Simulation summary

α-cristobalite SiO2(101) with OSi(CH3)3 and OH surface densities of 2.4 and 2.4 nm⁻², respectively, band of the antisymmetric Si-O stretch of O bonded to two Si (one mode per cell) at the reacting site after the step O-H* + SiMe3(NMe2) → O-SiMe3* + HNMe2, 1.6 nm² supercell | r²SCAN+rVV10 (remark: not checked against measurements; one of several forms of this termination; the product may have lower forms) | infrared intensity I⊥ (per cell, field perpendicular to the surface plane): 170 km/mol